Computed values

When a neutral Ge antisite on the Si site (Ge_{Si}) (site 2 of 4) in C5 Ge3 Si4 Sn4 (Pm, no. 6) (32-atom host supercell) is calculated with DFT (r2SCAN), the average outward breathing displacement of the defect's nearest neighbours is 0.084 Å and the largest host-atom relaxation distance is 0.086 Å. We ran DFT-PBEsol on a neutral Si antisite on the Ge site (Si_{Ge}) in ordered Ge₀.₁₂₅Si₀.₈₇₅ (R3, no. 146) (32-atom host supercell) and found that its average outward breathing displacement of the defect's nearest neighbours is -0.049 Å and its largest host-atom relaxation distance is 0.062 Å. When a neutral Sc-on-Al antisite in ScAl (R-3m) (under +4.5% of biaxial strain in the (111) plane, 32-atom cell) is calculated with DFT-PBEsol, the average outward breathing displacement of the defect's nearest neighbours is 0.059 Å and the largest host-atom relaxation distance is 0.124 Å. When a neutral Cd-on-Te antisite in CdZnSeTe (R3m) (28-atom cell) is calculated with DFT-PBEsol, the average outward breathing displacement of the defect's nearest neighbours is 0.050 Å and the largest host-atom relaxation distance is 0.113 Å. We ran DFT-PBE on a neutral Ca monovacancy (V_{Ca}) in As2 Ca1 Co2 (I4/mmm, no. 139) (25-atom host supercell) and found that its average outward breathing displacement of the defect's nearest neighbours is 0.005 Å and its largest host-atom relaxation distance is 0.047 Å. When a neutral In-on-P antisite (site 6 of 6) in In5AlP6 (Pm) (24-atom cell) is calculated with DFT-PBE, the average outward breathing displacement of the defect's nearest neighbours is 0.186 Å and the largest host-atom relaxation distance is 0.317 Å. When a neutral Ti monovacancy (V_{Ti}) in K1 La1 O6 Ti2 (P4/mmm, no. 123) (40-atom host supercell) is calculated with DFT (LDA), the average outward breathing displacement of the defect's nearest neighbours is 0.097 Å and the largest host-atom relaxation distance is 0.180 Å. We ran DFT-PBE on a neutral Ru monovacancy (V_{Ru}) (site 1 of 5) in Pt3 Ru5 (Pmm2, no. 25) (32-atom host supercell) and found that its average outward breathing displacement of the defect's nearest neighbours is -0.014 Å and its largest host-atom relaxation distance is 0.060 Å. When a neutral Te monovacancy (V_{Te}) in ordered GeS₀.₅Te₀.₅ (Pm, no. 6) (32-atom host supercell) is calculated with DFT-PBEsol, the average outward breathing displacement of the defect's nearest neighbours is -0.150 Å and the largest host-atom relaxation distance is 0.548 Å. When a neutral Sn monovacancy (V_{Sn}) (site 2 of 2) in Pb1 Sn4 Te5 (I4/mmm, no. 139) (30-atom host supercell) is calculated with DFT (r2SCAN), the average outward breathing displacement of the defect's nearest neighbours is -0.002 Å and the largest host-atom relaxation distance is 0.198 Å. When a neutral Ag antisite on the Al site (Ag_{Al}) (next to 3 Ag and 9 Al) in Ag1 Al6 (C2/m, no. 12) (28-atom host supercell) is calculated with DFT-PBEsol, the average outward breathing displacement of the defect's nearest neighbours is 0.001 Å and the largest host-atom relaxation distance is 0.065 Å. When a neutral Zn monovacancy (V_{Zn}) (site 3 of 5) in Cd1 O6 Zn5 (P3m1, no. 156) (36-atom host supercell) is calculated with DFT-PBE, the average outward breathing displacement of the defect's nearest neighbours is 0.305 Å and the largest host-atom relaxation distance is 0.366 Å. We ran DFT-PBE on a neutral Sc monovacancy (V_{Sc}) in In1 O3 Sc1 (R32, no. 155) (40-atom host supercell) and found that its average outward breathing displacement of the defect's nearest neighbours is 0.229 Å and its largest host-atom relaxation distance is 0.319 Å. We ran DFT-PBEsol on a neutral O monovacancy (V_{O}) in ilmenite lithium niobate (40-atom host supercell) and found that its average outward breathing displacement of the defect's nearest neighbours is 0.116 Å and its largest host-atom relaxation distance is 0.274 Å. We ran DFT (r2SCAN) on a neutral Ta antisite on the Ti site (Ta_{Ti}) in Si4 Ta1 Ti1 (Amm2, no. 38) (30-atom host supercell) and found that its average outward breathing displacement of the defect's nearest neighbours is 0.028 Å and its largest host-atom relaxation distance is 0.039 Å. When a neutral Na monovacancy (V_{Na}) in sodium manganese dioxide (P1̄, no. 2) (32-atom host supercell) is calculated with DFT-PBEsol, the average outward breathing displacement of the defect's nearest neighbours is 0.102 Å and the largest host-atom relaxation distance is 0.259 Å.